Calculated properties

formula; system; functional; shortest O-Mo distance [Å]; Bader charge of the O solute [e]; expansion normal to the boundary, relative to the clean one [Å]
O dopant at a symmetric tilt grain boundary in bcc Mo (Σ17, boundary plane (530), rotation axis [001]); interstitial, 1.15 solute atoms per nm²; DFT-r2SCAN; 2.01; -1.24; 0.06